Computed values

When the recoil ejection of Al from the surface of O-modified Al(110) (6.7 O nm⁻² added to the bare surface) (outward normal kick of 8.683 eV, Al site with 7 Al-Al and 4 Al-O bonds to the surface, 1.75 Å down from the uppermost atom, 0.90 nm² surface cell at 0 K, one trajectory) is calculated with r2SCAN molecular dynamics, the force pulling the Al back (at 6.97 fs) is 2.65 eV/Å, the force pulling the Al back (at 14.47 fs) is 2.65 eV/Å, the force pulling the Al back (at 21.32 fs) is 3.41 eV/Å, the force pulling the Al back (at 30.89 fs) is 2.01 eV/Å, the force pulling the Al back (at 41.97 fs) is 1.53 eV/Å and the force pulling the Al back (at 52.51 fs) is 1.29 eV/Å.